Computed values

Crystal & System & Theory & Remark & Result \\
\hline
(0001) facet of LaF₃ & reaction La(acac)2* + F* → La vacancy + LaF(acac)2(g) at a top La atom (originally bonded to 9 F), surface area of 1.33 nm² per cell & RPBE//r2SCAN+rVV10 & not checked against measurements; a state may be metastable & energy cost of releasing the etch product from the surface into the gas phase 0.98 eV \\
solid Cu2(iPr-amd)2 & molecular crystal in the C2/c structure, primitive cell of 4 formula units & r2SCAN+rVV10//rev-vdW-DF2 & the same calculation in rev-vdW-DF2 missed its lab check on differences between like compounds; melting and decomposition are ignored; a very soft mode may overstate the entropy and pressure & log10 of the vapor pressure in Pa at 25 °C -7.9; log10 of the vapor pressure in Pa at 150 °C -0.3; log10 of the vapor pressure in Pa at 200 °C 1.6; log10 of the vapor pressure in Pa at 250 °C 3.1; T_sub at a vapor pressure of 1 Torr 490 K \\